Simulation summary

formula, symmetry, theory, remark, result
GaRbCs2Sb2, Ibam, r2SCAN+rVV10, -, formation energy -0.56 eV/atom
Y2NdK3Se6, C2/m, r2SCAN+rVV10, 4f levels left out, energy above hull 3 meV/atom; density 4.33 g/cm³